First-principles data

## HgZnSSe(010) slab in Pm, 6.0 Å film
DFT (LDA) results
calculated smallest direct gap: 1.593 eV

## Ga$_{5}$Al$_{3}$N$_{4}$P$_{4}$ in Pm
DFT-HSE06 results
calculated ε(lowest unoccupied) − ε(highest occupied): 0.125 eV